We ran r²SCAN on InTi3N2 (P63/mmc) (face: (0 0 1), rich: N) and found that its minimum surface energy among (001) terminations at the N-rich end of the chemical potential range is 0.92 J m-2 and its work function Φ of the lowest-energy (001) surface termination at the N-rich limit is 3.98 eV.